Calculated properties

orthorhombic SrScPt2Ga4 (Amm2, No. 38) by DFT (r2SCAN) → DOS within ~0.2 eV of EF 0.472 states/eV per atom
orthorhombic Ti4Ru3Cu (Pmmm, No. 47), on the lattice of Ti4Co3Cu by DFT (PBEsol) → DOS within ~0.2 eV of EF 0.581 states/eV per atom